| Formula | Case | Method | Result |
|---|---|---|---|
| gaseous Zr(NCO)(OMe)3 | name: (isocyanato)trimethoxozirconium | ωB97X-D3(BJ) | Zr-N distance 2.086 Å; Zr-O distance (center to ligand) 1.915 Å; N-Zr-O angle 109 degrees; O-Zr-O angle 110 degrees |
| the product complex of the gas-phase reaction Zr(N(CH3)2)4 + SiH3OH → Zr(N(CH3)2)3(OSiH3) + HN(CH3)2 | singlet; second reactant: a molecular model of a lone silanol, in its smallest model; surface modeled: silica | ωB97X-D3(BJ) | Zr-N distance (bond that the reaction breaks) 2.51 Å; Zr-N Mayer bond order (bond that the reaction breaks) 0.27; H-O distance (bond that the reaction breaks) 2.91 Å; H-O Mayer bond order (bond that the reaction breaks) 0.00; Zr-O distance (bond that the reaction forms) 2.02 Å; Zr-O Mayer bond order (bond that the reaction forms) 0.79 |
| transition state in the aqueous cleavage of the Zr-N bond of Zr(OH)3-NH2 (a cluster model of the oxidised surface of a nitride of Zr) by acid hydrolysis with H3O⁺ | 3 further explicit waters, etchant at 1 mol/L, hydrolysis; at this point: Zr-N breaks | B3LYP-D4/C-PCM | Zr-N distance (bond to the leaving group) 3.127 Å; magnitude of the imaginary frequency 90 cm-1 |
| second transition state in the aqueous cleavage of the Zr-N bond of Zr(OH)3-NH2 (a cluster model of the oxidised surface of a nitride of Zr) by F⁻ | 3 further explicit waters, etchant at 1 mol/L, a path on which the metal first binds the new group; at this point: Zr-N breaks | B3LYP-D4/C-PCM | Zr-N distance (bond to the leaving group) 3.121 Å; magnitude of the imaginary frequency 94 cm-1 |
| gas-phase reaction Zr(N(CH3)2)4 + cyclo[NHSiH2NHSiH2] → Zr(NHSiH2NHSiH2N(CH3)2)(N(CH3)2)3 | second reactant: a molecular model of a silazane ring of two Si; surface modeled: silicon nitride | ωB97X-D3(BJ) | Zr-N distance (reacting bond in the first reactant) 2.05 Å; Zr-N Mayer bond order (reacting bond in the first reactant) 0.90; Hirshfeld charge on the Zr in the first reactant 0.67 e |
| second intermediate in the aqueous cleavage of the Zr-N bond of ZrF3-NHZr(OH)3 (a cluster model of the oxidised surface of a nitride of Zr) by H2O2 (keeping its O-O bond) | 3 further explicit waters, etchant at 1 mol/L, a path on which the metal first binds the new group; at this point: with the bond whole and a new group other than water on the metal | B3LYP-D4/C-PCM | Zr-N distance (bond to the leaving group) 2.337 Å |
| transition state in the aqueous cleavage of the Zr-N bond of Zr(OH)3-NH2 (a cluster model of the oxidised surface of a nitride of Zr) by water | 3 further explicit waters, in pure water, hydrolysis; at this point: Zr-N breaks | B3LYP-D4/C-PCM | Zr-N distance (bond to the leaving group) 3.066 Å; magnitude of the imaginary frequency 113 cm-1 |
| reactant complex of the gas-phase reaction Zr(N(CH3)2)4 + SiH3NHSiH3 → Zr(N(SiH3)2)(N(CH3)2)3 + HN(CH3)2 | singlet; second reactant: a molecular model of an imide bridge; surface modeled: silicon nitride | ωB97X-D3(BJ) | Zr-N distance (bond that the reaction breaks) 2.22 Å; Zr-N Mayer bond order (bond that the reaction breaks) 0.51; H-N distance (bond that the reaction breaks) 1.01 Å; H-N Mayer bond order (bond that the reaction breaks) 0.89; Zr-N distance (bond that the reaction forms) 2.39 Å; Zr-N Mayer bond order (bond that the reaction forms) 0.34 |
| gaseous Zr(NMe2)3(OEt) | - | PBE0-D3(BJ) | Zr-N distance (centre to ligand) 2.045 Å; Zr-O distance (centre to ligand) 1.946 Å; intrinsic atomic orbital charge on the central Zr 1.43 e; Bader charge on the central Zr 2.45 e |
| second intermediate in the aqueous cleavage of the Zr-N bond of Zr(OH)3-NH2 (a cluster model of the oxidised surface of a nitride of Zr) by H3PO4 | 3 further explicit waters, etchant at 1 mol/L, a path on which the metal first binds the new group; at this point: with the bond whole and a new group other than water on the metal | B3LYP-D4/C-PCM | Zr-N distance (bond to the leaving group) 2.354 Å |
| gaseous Zr(NMe2)⁺ | triplet, rearranged, cation of: (dimethylamido)zirconium | ωB97X-D3(BJ) | Zr-N distance 1.918 Å |